According to DFT (r2SCAN), YMn2Ga5 (I4/mmm) has a per-atom electron population of the occupied Y(4d) states of 2.5, an occupied Y 4d band center relative to the Fermi level of -2.60 eV, a per-atom electron population of the occupied Mn(3d) states of 5.7, an occupied Mn 3d band center relative to the Fermi level of -2.70 eV, a per-atom electron population of the occupied Ga(4s) states of 1.1 and an occupied Ga 4s band center relative to the Fermi level of -6.43 eV.

According to DFT (r2SCAN), YTiNbO₆ (P2₁/c) has a per-atom electron population of the occupied Y(4d) states of 1.1, a DOS-weighted average of E − E_VBM over occupied Y 4d states of -2.65 eV, a per-atom electron population of the occupied Ti(3d) states of 1.9, a DOS-weighted average of E − E_VBM over occupied Ti 3d states of -2.71 eV, a per-atom electron population of the occupied Nb(4d) states of 2.5 and a DOS-weighted average of E − E_VBM over occupied Nb 4d states of -3.57 eV.

According to DFT (r2SCAN), Co₂₈Al (I4̄3m) has a per-atom electron population of the occupied Co(3d) states of 7.8, an occupied Co 3d band center relative to the Fermi level of -3.00 eV, a per-atom electron population of the occupied Al(3p) states of 2.7 and an occupied Al 3p band center relative to the Fermi level of -4.46 eV.

According to r2SCAN+U, Cs₂LaPuO₆ (Fm3̄m) has a per-atom electron population of the occupied Cs(5p) states of 5.9, a DOS-weighted average of E − E_VBM over occupied Cs 5p states of -6.24 eV, a per-atom electron population of the occupied La(5d) states of 1.1, a DOS-weighted average of E − E_VBM over occupied La 5d states of -2.41 eV, a per-atom electron population of the occupied La(4f) states of 0.2 and a DOS-weighted average of E − E_VBM over occupied La 4f states of -1.35 eV.